Calculated properties

Ba4PbAt4, thin film exposing the (001) face, roughly 11 angstroms thick, using the ordered phase's crystallographic axes by TASK -> electron affinity 1.47 eV
orthorhombic YNiO3, (0 0 1) surface plane, 5.1 Å thick film by LDA -> electron affinity 5.56 eV
hafnium sulfide (HfS2), point defect Se_S in a sheet, 1 out of 24 by PBEsol -> electron affinity 5.22 eV
ordered In0.8Al0.2As (space group I-4), (1 0 0) surface plane, 19.0 Å thick film by PBEsol -> electron affinity 3.95 eV
ZnPS3, sheet by HISS -> electron affinity 2.79 eV
AlBN2 (space group Pc), (010) surface, 5.6 Å film by r²SCAN -> electron affinity 2.05 eV
C2N2H5Cl (space group Cmc21), isolated sheet, thickness of 2 layers by rev-vdW-DF2 (remark: doubtful) -> electron affinity 3.41 eV
cesium thallium zinc antimonide (CsTlZn2Sb2) (space group P-3m1), (11-20) surface plane, 6.8 Å thick film by LDA -> electron affinity 3.29 eV
orthorhombic YInO3, (1 0 0) surface plane, 8.7 Å thick film by r²SCAN -> electron affinity 3.67 eV
cesium lead fluoride (CsPb2F5) (space group I4/mmm), (1 0 0) surface plane, 4.7 Å thick film by HSEsol (remark: doubtful: the cells may differ in a second way, such as a distortion that only some of them made, so their differences needn't come from the stated change) -> electron affinity 0.94 eV
TlOCl (space group Pmmn), isolated sheet, thickness of 2 layers by vdW-DF3-opt2 -> electron affinity 6.67 eV
BaGaGeH (space group P3m1), (11-20) surface plane, 10.8 Å thick film by LDA -> electron affinity 3.31 eV